{"formula": "KLaHf₂O₆", "sg": "#25", "xc": "SevenNet-l3i5 (machine-learned potential)", "V/N [A^3/atom]": 14.1}